Simulation summary

1. V2C in P-3m1: r2SCAN meta-GGA G-modulus 102 GPa, Young's modulus E 267 GPa
2. tungsten(IV) oxide in #53: r2SCAN+U G-modulus 76 GPa, Young's modulus E 196 GPa
3. andalusite (Al2SiO5): r2SCAN meta-GGA G-modulus 98 GPa, Young's modulus E 243 GPa; vs measured: shear modulus 99.01 GPa (andalusite, single crystal, 298 K, Hill average from single-crystal elastic constants, Brillouin scattering); Al2SiO5 (sillimanite, Pnma): Young's modulus 236 GPa (single crystal, isotropic average)
4. FeTaO4 in P21/c: r2SCAN+U+rVV10 G-modulus 54 GPa, Young's modulus E 131 GPa
5. MgGaZrN3 in R3m: r2SCAN meta-GGA G-modulus 103 GPa, Young's modulus E 259 GPa
6. BaMgS2 in #62: r2SCAN+rVV10 G-modulus 29 GPa, Young's modulus E 75 GPa
7. ZrV2O6 in #8: r2SCAN+U G-modulus 75 GPa, Young's modulus E 196 GPa
8. Cs6GaSb3 in #11: r2SCAN+rVV10 G-modulus 9 GPa, Young's modulus E 23 GPa